- V5Tl2O13 in No. 107: r2SCAN+U electron density-of-states effective mass 5.8 m0, N_c at 300 K 3.5e+20 cm^-3, ΔE to next CB (same spin) 0.12 eV, effective hole mass 42 m0, density-of-states mass m_d* for holes 14 m0, 300 K effective density of valence-band states N_V 1.4e+21 cm^-3
- SrAg2K2Cl6 in No. 12: r2SCAN+rVV10 electron density-of-states effective mass 0.50 m0, N_c at 300 K 8.9e+18 cm^-3, energy difference between the first and second conduction bands 1.77 eV, effective hole mass 2.8 m0, density-of-states mass m_d* for holes 3.3 m0, 300 K effective density of valence-band states N_V 1.5e+20 cm^-3
- MgSr2As2 in No. 72: r2SCAN+rVV10 electron density-of-states effective mass 0.54 m0, N_c at 300 K 9.9e+18 cm^-3, energy difference between the first and second conduction bands 0.00 eV, effective hole mass 0.58 m0, density-of-states mass m_d* for holes 0.78 m0, 300 K effective density of valence-band states N_V 1.7e+19 cm^-3
- WSc3O7 in No. 20: r2SCAN+U electron density-of-states effective mass 1.4 m0, N_c at 300 K 4.1e+19 cm^-3, ΔE to next CB (same spin) 0.35 eV, effective hole mass 5.9 m0, density-of-states mass m_d* for holes 4.3 m0, 300 K effective density of valence-band states N_V 2.2e+20 cm^-3
- HgGeAsBr in P3m1: r2SCAN+rVV10 electron density-of-states effective mass 1.4 m0, N_c at 300 K 4.4e+19 cm^-3, energy difference between the first and second conduction bands 0.85 eV, effective hole mass 0.54 m0, density-of-states mass m_d* for holes 2.8 m0, 300 K effective density of valence-band states N_V 1.2e+20 cm^-3
- vacancy-ordered double perovskite rubidium hexabromopalladate in No. 225: r2SCAN+rVV10 electron density-of-states effective mass 0.91 m0, N_c at 300 K 2.2e+19 cm^-3, energy difference between the first and second conduction bands 1.03 eV, effective hole mass 1.4 m0, density-of-states mass m_d* for holes 5.5 m0, 300 K effective density of valence-band states N_V 3.3e+20 cm^-3
- Ga2MnBr6Cl2 in No. 12: r2SCAN+U+rVV10 electron density-of-states effective mass 0.56 m0, N_c at 300 K 1.1e+19 cm^-3, ΔE to next CB (same spin) 0.43 eV, effective hole mass 4.1 m0, density-of-states mass m_d* for holes 5.0 m0, 300 K effective density of valence-band states N_V 2.8e+20 cm^-3
- NpK3S4 in No. 13: r2SCAN+rVV10 electron density-of-states effective mass 4.2 m0, N_c at 300 K 2.2e+20 cm^-3, ΔE to next CB (same spin) 0.11 eV, effective hole mass 8.1 m0, density-of-states mass m_d* for holes 9.4 m0, 300 K effective density of valence-band states N_V 7.2e+20 cm^-3
- HgAsP in No. 160: r2SCAN+rVV10 electron density-of-states effective mass 0.93 m0, N_c at 300 K 2.2e+19 cm^-3, energy difference between the first and second conduction bands 1.39 eV, effective hole mass 0.32 m0, density-of-states mass m_d* for holes 2.0 m0, 300 K effective density of valence-band states N_V 7e+19 cm^-3
- Cu3CaO4 in No. 65: r²SCAN electron density-of-states effective mass 3.5 m0, N_c at 300 K 1.6e+20 cm^-3, ΔE to next CB (same spin) 0.00 eV, effective hole mass 0.93 m0, density-of-states mass m_d* for holes 3.8 m0, 300 K effective density of valence-band states N_V 1.9e+20 cm^-3
- Rb2BiWO8P in No. 73: r²SCAN electron density-of-states effective mass 2.9 m0, N_c at 300 K 1.3e+20 cm^-3, energy difference between the first and second conduction bands 0.05 eV, effective hole mass 2.2 m0, density-of-states mass m_d* for holes 7.7 m0, 300 K effective density of valence-band states N_V 5.3e+20 cm^-3
- HgNdCsSe3 in No. 63: r2SCAN+rVV10 electron density-of-states effective mass 0.28 m0, N_c at 300 K 3.8e+18 cm^-3, energy difference between the first and second conduction bands 0.77 eV, effective hole mass 0.76 m0, density-of-states mass m_d* for holes 1.1 m0, 300 K effective density of valence-band states N_V 2.8e+19 cm^-3
- AgTlS in No. 62: r²SCAN electron density-of-states effective mass 0.58 m0, N_c at 300 K 1.1e+19 cm^-3, energy difference between the first and second conduction bands 0.53 eV, effective hole mass 0.70 m0, density-of-states mass m_d* for holes 1.1 m0, 300 K effective density of valence-band states N_V 2.7e+19 cm^-3
- Sr2ScSbO6 in P21/c: r²SCAN electron density-of-states effective mass 0.73 m0, N_c at 300 K 1.6e+19 cm^-3, energy difference between the first and second conduction bands 0.00 eV, effective hole mass 2.5 m0, density-of-states mass m_d* for holes 8.6 m0, 300 K effective density of valence-band states N_V 6.4e+20 cm^-3
- LaAcO4 in No. 8: r²SCAN electron density-of-states effective mass 2.1 m0, N_c at 300 K 7.5e+19 cm^-3, energy difference between the first and second conduction bands 0.77 eV, effective hole mass 3.2 m0, density-of-states mass m_d* for holes 5.7 m0, 300 K effective density of valence-band states N_V 3.5e+20 cm^-3
- BiNaK2O4 in No. 82: r²SCAN electron density-of-states effective mass 0.64 m0, N_c at 300 K 1.3e+19 cm^-3, energy difference between the first and second conduction bands 4.29 eV, effective hole mass 7.7 m0, density-of-states mass m_d* for holes 6.6 m0, 300 K effective density of valence-band states N_V 4.2e+20 cm^-3